Ca₂Pd₂Cu (No. 43) was studied in HSE06 hybrid DFT, where its DOS near EF (about ±0.2 eV) equals 0.301 states/eV per atom.
the TiVW (100) surface (No. 129) (10.8 Å film) was studied in r2SCAN meta-GGA, where its DOS near EF (about ±0.2 eV) equals 1.189 states/eV per atom.
the Ni₂Zn₂Ge (10-10) surface (No. 164) (6.8 Å film) was studied in DFT-LDA, where its DOS near EF (about ±0.2 eV) equals 0.537 states/eV per atom.
Within GGA-PBEsol, Pt₂NiAgAl₆ (No. 156) is found to have a DOS near EF (about ±0.2 eV) of 0.199 states/eV per atom, an arithmetic mean of the Voigt and Reuss shear moduli of 75.84 GPa, a Hill Young's modulus EH of 192.9 GPa, an elastic stiffness constant C11 of 233.1 GPa, an elastic stiffness constant C12 of 92.25 GPa and an elastic stiffness constant C13 of 87.89 GPa.
Within HSEsol, ordered W₁.₅Mo₀.₅Cr (No. 123) is found to have a DOS near EF (about ±0.2 eV) of 0.313 states/eV per atom.
the Co₂Sb₃ (10-11) surface (No. 167) (10.5 Å film) was studied in HSE06 hybrid DFT, where its DOS near EF (about ±0.2 eV) equals 0.519 states/eV per atom.
ScAgZn₂ (No. 216) was studied in DFT-LDA, where its DOS near EF (about ±0.2 eV) equals 0.430 states/eV per atom and its mean Fermi speed equals 5.788 10⁵ m/s.
the Li₂AuSn₂ (001) surface (No. 141) (14.7 Å film) was studied in r2SCAN meta-GGA, where its DOS near EF (about ±0.2 eV) equals 0.399 states/eV per atom.
the CoAl₃ (100) surface (No. 136) (15.5 Å film) was studied in GGA-PBEsol, where its DOS near EF (about ±0.2 eV) equals 0.447 states/eV per atom.
The (100) surface of TiNi4Cu3 (I4/mmm) (7.3 Å film) was studied in HSE06 hybrid DFT, where its DOS near EF (about ±0.2 eV) equals 0.321 states/eV per atom.
Within HSE06 hybrid DFT, the Pd₈AuSn₂ (100) surface (No. 12) (13.3 Å film) is found to have a DOS near EF (about ±0.2 eV) of 0.361 states/eV per atom.
Within rMS-RPBEl, the Ti₄GaC₂Se (11-20) surface (No. 187) (7.8 Å film) is found to have a DOS near EF (about ±0.2 eV) of 0.624 states/eV per atom.
The (101) surface of V5GaGe2 (I4/mcm) (4.3 Å film) was studied in GGA-PBEsol, where its DOS near EF (about ±0.2 eV) equals 0.969 states/eV per atom.
Within r²SCAN+rVV10+SOC, the MgPdGa (100) surface (No. 62) (11.6 Å film) is found to have a DOS near EF (about ±0.2 eV) of 0.393 states/eV per atom.
Within DFT-LDA, a (11-20) thin film of TiAuAl (about 9 Å thick, with Cd for the outermost Al) is found to have a DOS near EF (about ±0.2 eV) of 1.093 states/eV per atom.
the Sc₅RhAu₄ (110) surface (No. 123) (9.4 Å film) was studied in MS0 (remark: doubtful), where its DOS near EF (about ±0.2 eV) equals 0.674 states/eV per atom.